Computed values

r2SCAN gives Al2Ge2O7 in P43212, tetragonal (remark: without LO-TO splitting) a highest zone-center phonon of 960 cm⁻¹.